ordered Ga0.6Al0.4As0.5P0.3Sb0.2 (space group C2)
functional: HSE06
alloy formation enthalpy from the Imm2 parent compounds Ga3Al2P4Sb and Ga3Al2As4Sb: 3.891 meV atom⁻¹